At the SG4 level, the lanthanum copper gold arsenide La₂Cu₃AuAs₄ (C222) shows a N(E) within ~0.4 eV of EF of 0.243 states/eV per atom.